Calculated properties

With r²SCAN+rVV10, we obtain for Nb1 Pt3 S8 [P-3m1, no. 164] a calculated density of 6.592 g/cm3, an avg. NN distance r_NN of 2.404 Å, a unit cell dimension a of 7.052 Å, a c-axis lattice parameter of 5.467 Å and an average nearest-neighbor distance at the 6-coordinate Pt site of 2.400 Å.

Calculations on Ir1 Mo3 Nb4 [Pmmm, no. 47] with DFT-r2SCAN yield a calculated density of 10.69 g/cm3, an avg. NN distance r_NN of 2.758 Å, a unit cell dimension a of 3.225 Å, a b of 4.540 Å, a c-axis lattice parameter of 9.039 Å and an average nearest-neighbor distance at the 8-coordinate Ir site of 2.787 Å.

With DFT-r2SCAN, we obtain for Bi1 Hf2 Sb2 Sn1 [Cm, no. 8] a calculated density of 10.47 g/cm3, an avg. NN distance r_NN of 2.994 Å, a unit cell dimension a of 8.211 Å, a b of 8.209 Å, a c-axis lattice parameter of 9.649 Å and an angle between the a and c axes of the conventional cell of 115.2 °.

Calculations on ordered CdSe0.6Te0.4 [C2/m, no. 12] with DFT-r2SCAN yield a calculated density of 6.969 g/cm3, an avg. NN distance r_NN of 2.825 Å, a unit cell dimension a of 13.81 Å, a b of 4.110 Å, a c-axis lattice parameter of 10.17 Å and an angle between the a and c axes of the conventional cell of 119.5 °.